With optB86b-vdW, we obtain for PbFCl-type PbIF a calculated density of 7.38 g/cc and an energy relative to competing phases of -19 meV per atom. Calculations on CaAl₂Se₄ (I422, tetragonal) with r2SCAN+rVV10 yield a calculated density of 3.91 g/cc, an energy relative to competing phases of 29 meV per atom and an E_coh per atom of 4.30 eV per atom. With GGA-PBE, we obtain for Se (Im-3m) a calculated density of 5.25 g/cc, an energy relative to competing phases of 304 meV per atom, an E_coh per atom of 2.32 eV per atom and a density of states at the Fermi level of 0.95 per eV per atom. Experiment gives Se (P3121) a cohesive energy of 227 kJ/mol (atomisation energy). Experiment gives Se (gray (metallic), hexagonal, P3121) a density of 4.81 g/cm³ (293 K). With r2SCAN meta-GGA, we obtain for NaGaSn₅ (C2, monoclinic) a calculated density of 5.13 g/cc and an E_coh per atom of 2.98 eV per atom. With r2SCAN meta-GGA, we obtain for Re2SiN3 (P-3m1) a calculated density of 11.51 g/cc, an energy relative to competing phases of 235 meV per atom, an E_coh per atom of 6.00 eV per atom and a density of states at the Fermi level of 0.66 per eV per atom. With r2SCAN meta-GGA, we obtain for CdInIrS₄ (Imma, orthorhombic) a calculated density of 6.17 g/cc, an energy relative to competing phases of 13 meV per atom and an E_coh per atom of 3.89 eV per atom. With r2SCAN+rVV10, we obtain for beta-K2Te2 (P63/mmc) a calculated density of 3.41 g/cc, an energy relative to competing phases of 17 meV per atom and an E_coh per atom of 2.71 eV per atom. With GGA-PBE, we obtain for AgCr₂Te₄ (Fd3̄m, cubic) a calculated density of 6.31 g/cc, an energy relative to competing phases of -28 meV per atom, an E_coh per atom of 3.11 eV per atom and a density of states at the Fermi level of 0.42 per eV per atom. Calculations on CsCuHg₂Te₃ (P4₂/mmc, tetragonal) with r2SCAN+rVV10 yield a calculated density of 6.78 g/cc, an E_coh per atom of 2.38 eV per atom and a density of states at the Fermi level of 0.004 per eV per atom. Calculations on NaNi₂CoO₆ (C2/m, monoclinic) with r2SCAN+rVV10 yield a calculated density of 5.04 g/cc, an energy relative to competing phases of 20 meV per atom and an E_coh per atom of 4.55 eV per atom. With r2SCAN meta-GGA, we obtain for Tl₆TaVS₈ (P4̄3m, cubic) a calculated density of 6.31 g/cc, an energy relative to competing phases of 2 meV per atom and an E_coh per atom of 3.82 eV per atom. With r2SCAN meta-GGA, we obtain for Li₂WAl (P4/nmm, tetragonal) a calculated density of 5.39 g/cc, an energy relative to competing phases of 99 meV per atom, an E_coh per atom of 3.70 eV per atom and a density of states at the Fermi level of 0.48 per eV per atom. With r2SCAN meta-GGA, we obtain for Rh₂ZrIn (Fm3̄m, cubic) (NM calculation) a calculated density of 10.10 g/cc, an E_coh per atom of 5.57 eV per atom and a density of states at the Fermi level of 0.98 per eV per atom. With r2SCAN meta-GGA, we obtain for K₂Cd(N₃)₄ (C2/m, monoclinic) a calculated density of 2.49 g/cc, an energy relative to competing phases of 208 meV per atom and an E_coh per atom of 3.92 eV per atom. Calculations on MgHAsO₄ (P2/c, monoclinic) with r2SCAN+D3 yield a calculated density of 4.63 g/cc and an energy relative to competing phases of 65 meV per atom. Calculations on BaAu₂Se₂ (Fmmm, orthorhombic) with r2SCAN meta-GGA yield a calculated density of 8.55 g/cc, an energy relative to competing phases of 52 meV per atom and an E_coh per atom of 3.75 eV per atom. With r2SCAN meta-GGA, we obtain for ZrTi₂N (C222₁, orthorhombic) a calculated density of 5.46 g/cc, an energy relative to competing phases of 27 meV per atom, an E_coh per atom of 6.03 eV per atom and a density of states at the Fermi level of 0.53 per eV per atom. With r2SCAN+rVV10, we obtain for RbTlCl₂ (Fm3̄m, cubic) a calculated density of 5.30 g/cc, an energy relative to competing phases of 5 meV per atom and an E_coh per atom of 3.20 eV per atom. With r2SCAN meta-GGA, we obtain for Cu₂O(SO₄) (Fddd, orthorhombic) a calculated density of 4.46 g/cc and an E_coh per atom of 4.18 eV per atom. Measurements on Cu2O(SO4) (dolerophanite, C2/m) find a density of 4.171 g/cm³ (298 K, X-ray diffraction). With r2SCAN meta-GGA, we obtain for LuRu3Si2 (P6/mmm) a calculated density of 9.43 g/cc, an energy relative to competing phases of 116 meV per atom, an E_coh per atom of 6.08 eV per atom and a density of states at the Fermi level of 0.59 per eV per atom. With r2SCAN meta-GGA, we obtain for Gd₂Co₂Ru₃Ga₉ (I4/mmm, tetragonal) a calculated density of 9.04 g/cc, an E_coh per atom of 4.29 eV per atom and a density of states at the Fermi level of 0.328 per eV per atom. With GGA-PBE, we obtain for LiCo2Ge (Fm-3m) a calculated density of 7.46 g/cc, an energy relative to competing phases of -5 meV per atom, an E_coh per atom of 4.05 eV per atom and a density of states at the Fermi level of 0.46 per eV per atom. With r2SCAN meta-GGA, we obtain for Y₂Mg₅Ga₂ (Amm2, orthorhombic) a calculated density of 3.52 g/cc, an energy relative to competing phases of 112 meV per atom, an E_coh per atom of 2.77 eV per atom and a density of states at the Fermi level of 0.48 per eV per atom. With r2SCAN meta-GGA, we obtain for PdOsCl₆ (R3, rhombohedral) a calculated density of 4.27 g/cc, an energy relative to competing phases of 24 meV per atom and an E_coh per atom of 3.12 eV per atom. Calculations on Ir₃O₇ (Immm, orthorhombic) with r2SCAN meta-GGA yield a calculated density of 9.57 g/cc, an energy relative to competing phases of 97 meV per atom, an E_coh per atom of 4.89 eV per atom and a density of states at the Fermi level of 0.33 per eV per atom. Calculations on LiEuCu₂P₂ (P3̄m1, trigonal) with r2SCAN meta-GGA yield a calculated density of 6.16 g/cc, an energy relative to competing phases of -27 meV per atom, an E_coh per atom of 3.86 eV per atom and a density of states at the Fermi level of 0.60 per eV per atom. Calculations on Sc₃Ni₃GeAs₂ (P6̄2m, hexagonal) with r2SCAN meta-GGA yield a calculated density of 6.51 g/cc, an energy relative to competing phases of 13 meV per atom, an E_coh per atom of 4.96 eV per atom and a density of states at the Fermi level of 0.46 per eV per atom. With r2SCAN+U+rVV10, we obtain for MnVI5 (P-1) a calculated density of 5.05 g/cc and an energy relative to competing phases of 14 meV per atom. Calculations on CoB (Pnma, orthorhombic) with GGA-PBE yield a calculated density of 7.48 g/cc, an energy relative to competing phases of -154 meV per atom, an E_coh per atom of 6.03 eV per atom and a density of states at the Fermi level of 0.14 per eV per atom. Experiment gives it a density of 7.25 g/cm³ (orthorhombic). With r2SCAN+U, we obtain for PrFeO3 (Pnma) a calculated density of 6.72 g/cc and an energy relative to competing phases of -46 meV per atom. As measured, it has a density of 6.79 g/cm³ (orthorhombic). With r2SCAN+rVV10, we obtain for Ta₂S (P4/nmm, tetragonal) a calculated density of 12.90 g/cc, an E_coh per atom of 7.28 eV per atom and a density of states at the Fermi level of 0.612 per eV per atom. Calculations on AlAsO3 (P-31c) with r2SCAN+D4 yield a calculated density of 4.02 g/cc and an energy relative to competing phases of 2 meV per atom.